First-principles data

Compound & Space group & Case & Method & Remark & γ$_{surf}$ [J/m2] \\
\hline
CuIr$_3$ & Pm$\bar{3}$m & (221) surface & r2SCAN & - & 2.20 \\
BaGaBO$_3$F$_2$ & P$\bar{6}$2c & (10$\bar{1}$2) surface & r2SCAN & - & 0.79 \\
Ta$_2$Ni$_4$O$_9$ & P$\bar{3}$c1 & (10$\bar{1}$1) surface & r2SCAN+U & - & 1.27 \\
Sc8C3N & R-3m & (01-12) surface & r2SCAN & - & 1.23 \\
V$_2$MgO$_5$ & Cmcm & (011) surface & r2SCAN+rVV10 & - & 0.93 \\
InFe$_3$Si$_2$ & P6/mmm & (10$\bar{1}$0) surface & r2SCAN & - & 1.56 \\
strontium monoaluminate & C2 & (110) surface & r2SCAN+rVV10 & - & 1.55 \\
titanium triselenide & P2$_1$/m & (10$\bar{3}$) surface & r2SCAN+rVV10 & - & 0.25 \\
La$_4$O$_4$Se$_3$ & Amm2 & (001) surface & r2SCAN & - & 0.77 \\
Zr2GeTe & R3m & (0001) surface & r2SCAN & - & 1.12 \\
Ba5Bi2O2 & Ima2 & (110) surface & r2SCAN+rVV10 & - & 0.58 \\
Sn$_4$Mn$_6$YGe$_2$ & P6/mmm & (10$\bar{1}$0) surface & r2SCAN & - & 1.01 \\
Co$_4$Fe$_5$Ge & R$\bar{3}$m & (10$\bar{1}$7) surface & r2SCAN & - & 2.48 \\
Co$_2$Ge$_3$O$_8$ & Pmn2$_1$ & (101) surface & r2SCAN & may be polar & 1.21 \\
Cu$_4$CaP$_2$ & P2$_1$/c & (102) surface & r2SCAN & - & 1.02 \\
ordered Cd$_{0.2}$Zn$_{0.8}$O & P3m1 & (21$\bar{3}$0) surface & r2SCAN & - & 1.00 \\